amorphous HfO2 on amorphous Al2O3, O atom (bonded to 1 Al at 1.74 Å and 2 Hf at 2.07 to 2.12 Å; 2.3 Å from the defect's centre; 0.5 Å into the amorphous Al2O3 from the interface) at an O vacancy (charge 0; 1.9 Å into the amorphous Al2O3 from the interface) in a stack
functional: PBEsol ΔSCF on HSE06 geometries
remark: atoms' shifts narrowly missed their lab check; one small model of the interface
O 1s BE shift (reference: mean peak position inside the amorphous Al2O3, defect absent): -0.21 eV
initial-state component of the O 1s binding-energy shift, referenced to the average peak position inside the pristine a-Al2O3: 0.29 eV
O 1s binding energy shift arising from final-state effects, relative to the average line inside the amorphous Al2O3 in the absence of the defect: -0.50 eV

bilayer of a-Al2O3 on top of a-InGaZn4O7, O atom (bonded to 3 Zn at 1.96 to 2.07 Å and 1 In at 2.15 Å; 2.7 Å from the defect's centre; 2.8 Å into the amorphous InGaZn4O7 from the interface) at an O vacancy (charge 0; 2.2 Å into the amorphous InGaZn4O7 from the interface) in a stack
functional: r2SCAN ΔSCF on HSE06 geometries
remark: atoms' shifts narrowly missed their lab check; one small model of the interface
O 1s BE shift (reference: mean peak position inside the amorphous InGaZn4O7, defect absent): -0.47 eV

amorphous oxide with a metal composition of In:Ga:Zn = 2:1:3, O atom (neighbours Ga at 1.81 Å (which has 4 O), Zn at 2.05 Å (4 O), In at 2.16 Å (6 O)), quenched, defect-free, sample ID 5
functional: LAK ΔSCF on r2SCAN geometries
remark: not checked against measurements; a learned potential made the glass
O 1s binding energy relative to the average for oxygen in the defect-free film: -0.18 eV

amorphous ternary oxide containing indium and gallium in a mole ratio of 1 to 5, O atom (neighbours Ga at 1.90 Å (which has 4 O), Ga at 1.91 Å (4 O), In at 2.12 Å (5 O); 2.14 Å from the defect) at an O vacancy holding one H (charge +1; as H on metal; the missing O was bonded to 1 In and 2 Ga; nearest metals Ga at 1.7 Å, Ga at 1.8 Å, In at 2.6 Å, Ga at 3.3 Å and In at 3.7 Å)
functional: HSE06 ΔSCF on r2SCAN geometries
remark: not checked against measurements; a learned potential made the glass; without the cell's charged background, about 0.2 eV higher per unit of positive charge
O 1s binding energy relative to the average for oxygen in the defect-free film: 0.29 eV

bilayer of a-Al2O3 on top of a-InGa3Zn2O8, added O atom (bonded to 1 Ga at 1.90 Å, 1 Zn at 2.04 Å and 2 In at 2.25 to 2.29 Å; 6.5 Å into the amorphous InGa3Zn2O8 from the interface) at interstitial O (charge -2; 6.5 Å into the amorphous InGa3Zn2O8 from the interface) in a stack
functional: r2SCAN ΔSCF on HSE06 geometries
remark: atoms' shifts narrowly missed their lab check; one small model of the interface; includes a wider rearrangement of the stack; atoms move off their sites
O 1s BE shift (reference: mean peak position inside the amorphous InGa3Zn2O8, defect absent): -0.34 eV

amorphous ternary oxide containing indium and zinc in a mole ratio of 5 to 1, random atom, pristine
functional: r2SCAN ΔSCF
remark: not checked against measurements; a learned potential made the glass
O 1s XPS binding energy shift from the oxygen average of the defect-free film, mean of the 16 sites coordinated to 3 In and 1 Zn: 0.04 eV
average O 1s binding energy shift of the 18 O atoms coordinated by 4 In, with respect to the O average in the defect-free film: 0.14 eV
average Zn 2p chemical shift from the mean zinc binding energy in the defect-free film (14 sites): 0.04 eV
Zn 2p core-level binding energy shift relative to the Zn average in the defect-free film (minimum over 14 sites): -0.31 eV
Zn 2p chemical shift with respect to the average Zn 2p binding energy in the defect-free film, highest of 14 sites: 0.46 eV
1σ width of the Zn 2p core-level shift (CLS) distribution for 14 sites: 0.21 eV

amorphous Ga-Zn oxide (Ga:Zn = 1:1), O atom (neighbours Ga at 1.81 Å (which has 4 O), Zn at 1.89 Å (4 O), Ga at 1.90 Å (3 O); 2.96 Å from the defect) at an O vacancy (charge 0; the missing O was bonded to 1 Ga and 2 Zn; nearest metals Ga at 1.5 Å, Zn at 1.8 Å, Zn at 2.1 Å, Ga at 2.8 Å and Ga at 3.3 Å)
functional: HSE06 ΔSCF on r2SCAN geometries
remark: not checked against measurements; a learned potential made the glass
O 1s binding energy relative to the average for oxygen in the defect-free film: -0.04 eV

clean Ir(111), O atom (in C5H7CuO2; bonded to C and Cu; one of 2 alike) of the adsorbed product of the step Cu(acac)2 → Cu(acac)* + acac*, surface coverage 0.98 nm⁻²
functional: PBEsol ΔSCF on r2SCAN+rVV10 geometries
remark: not checked against measurements; the product may have lower forms
shift in O 1s core ionisation energy (binding energy plus adsorbate-free surface work function) relative to oxygen attached to 2 H in H2O gas: -3.20 eV

amorphous ternary oxide containing indium and zinc in a mole ratio of 1 to 2, O atom (neighbours Zn at 2.02 Å (which has 4 O), Zn at 2.02 Å (4 O), Zn at 2.05 Å (4 O), In at 2.15 Å (5 O); 1.66 Å from the defect) at an O vacancy (charge +2; the missing O was bonded to 1 In and 3 Zn; nearest metals Zn at 1.8 Å, In at 2.5 Å, Zn at 2.5 Å, Zn at 2.6 Å and In at 3.3 Å)
functional: LAK ΔSCF on r2SCAN geometries
remark: not checked against measurements; a learned potential made the glass; includes a lasting rearrangement of the glass; without the cell's charged background, about 0.2 eV higher per unit of positive charge
O 1s binding energy relative to the average for oxygen in the defect-free film: 0.59 eV

hydroxylated monoclinic ZrO2(-111) surface (4.5 bridging OH/nm²), O atom (bonded to H and C, and to Zr of the surface; donating an H bond to O) of intact adsorbed CF3COOH, surface coverage 0.75 nm⁻²
functional: HSE06 ΔSCF on r2SCAN+rVV10 geometries
remark: not checked against measurements; at best metastable, as a reacted form is lower; a bond of the surface opens
O 1s core-level shift with respect to the O atom bound to H and C in gaseous CF3COOH: -4.04 eV

half-monolayer (2×1) phase of O in triply coordinated sites on Mo(110), O atom (in C9H21O3Ti; bonded to C and Ti, and to Mo of the surface) of reacted Ti(OiPr)4 (split into C9H21O3Ti (on Mo and O) and C3H7O (on Mo)), surface coverage 0.55 nm⁻²
functional: PBEsol ΔSCF on r2SCAN+rVV10 geometries
remark: not checked against measurements; other products may be lower
core-level O 1s binding-energy shift (relative to O bonded to C and Ti in gaseous Ti(OiPr)4, after adding the adsorbate-free surface's work function): 0.06 eV

bilayer of a-HfO2 on top of a-In3GaZn2O8, O atom (bonded to 1 H at 0.96 Å and 3 Hf at 2.12 to 2.73 Å; bonded to the added H; 1.6 Å into the amorphous HfO2 from the interface) at interstitial H (charge +1; 0.7 Å into the amorphous HfO2 from the interface) in a stack
functional: r2SCAN ΔSCF on HSE06 geometries
remark: atoms' shifts narrowly missed their lab check; one small model of the interface
O 1s BE shift (reference: mean peak position inside the amorphous HfO2, defect absent): 2.39 eV

hydroxyl-terminated α-Al2O3(0001) at a bridging OH coverage of 15.3 nm⁻², O atom (in C6H14AlO2; bonded to C and Al; accepting an H bond from O; one of 2 alike) of the adsorbed product of the step O-H* + Al(OiPr)3 → O-Al(OiPr)2* + iPrOH, surface coverage 0.73 nm⁻²
functional: HSE06 ΔSCF on r2SCAN+rVV10 geometries
remark: not checked against measurements; the product may have lower forms
core-level O 1s binding-energy shift (relative to O bonded to C and Al in gaseous Al(OiPr)3): -2.21 eV

layer of (001)-oriented m-HfO2 with an amorphous SiO2 underlayer, O atom (bonded to 1 Si at 1.67 Å and 2 Hf at 2.12 to 2.31 Å; 5.3 Å from the defect's centre; 0.5 Å into the monoclinic HfO2 from the interface) at an O vacancy (charge 0; 1.9 Å into the amorphous SiO2 from the interface) in a stack
functional: PBEsol ΔSCF on HSE06 geometries
remark: atoms' shifts narrowly missed their lab check; one small model of the interface
O 1s binding energy shift with respect to the same atom without the defect: -0.04 eV
initial-state term of ΔE_B(O 1s) relative to the same atom in the defect-free model: -0.04 eV
final-state relaxation contribution to the O 1s BE shift vs. the same atom with no defect: 0.00 eV

ordered Hf0.5Zr0.5O2 (Pc, monoclinic), La–H complex (La_Zr–H_i), polar orthorhombic phase, Hf and Zr in alternate (001) planes, charge 0, atom: O with 1 H at 0.97 Å, 1 Zr at 2.13 Å, 1 Hf at 2.24 Å and 1 La at 2.47 Å, 1.0 Å from the defect
functional: r2SCAN ΔSCF
remark: such values missed their lab check
O 1s binding energy shift with respect to the corresponding site in the pristine bulk: 2.22 eV
O 1s core-level binding energy shift relative to the average over O sites in the perfect crystal: 2.00 eV
initial-state component of the oxygen 1s XPS chemical shift, referenced to the same crystallographic site in the defect-free host: 1.45 eV
screening contribution to the O 1s binding-energy shift with respect to the corresponding site in the pristine crystal: 0.77 eV

B1 MgO, B–F complex (B_Mg–F_O), charge +2, atom: O with 1 B at 1.41 Å and 4 Mg at 2.19 to 2.24 Å, 1.4 Å from the defect
functional: HSE06 ΔSCF on r2SCAN geometries
remark: such values missed their lab check
O 1s core-electron binding energy shift (ΔCEBE) relative to the pristine lattice: 2.78 eV